{"compound": "oxygen vacancy in amorphous In–Ga–Zn–O (In:Ga:Zn = 2:1:3)", "method": "DFT-HSE06", "remark": "a learned potential made the glass; probably too shallow; leaves out levels buried in the valence band; some of its traps are shallow in r2SCAN, and may ionise in a larger cell", "standard deviation among sites of the filled Kohn-Sham defect level, charge state 0 [eV]": 0.40}
{"compound": "missing oxygen atom in an amorphous InGaZnO4 network quenched at 3 K/ps", "method": "DFT-HSE06", "remark": "a learned potential made the glass; probably too shallow; leaves out levels buried in the valence band; some of its traps are shallow in r2SCAN, and may ionise in a larger cell", "standard deviation among sites of the filled Kohn-Sham defect level, charge state 0 [eV]": 0.38}